Simulation summary

PBEsol gives Pd solute atom in the [001]-tilt Σ5 (210) symmetric grain boundary of bcc Mo (solute concentration at the boundary of 1 atom/0.89 nm²) (remark: the same calculation in r2SCAN missed its lab check) a segregation energy from a substitutional site in bulk Mo (negative if bound) (most stable site) of -0.99 eV.